Simulation summary

Formula  Symmetry  System  Functional  Work function φ [eV]
(100)-oriented Pd2Au6Al surface  C2/m, monoclinic  21.1 Å film  PBEsol  5.06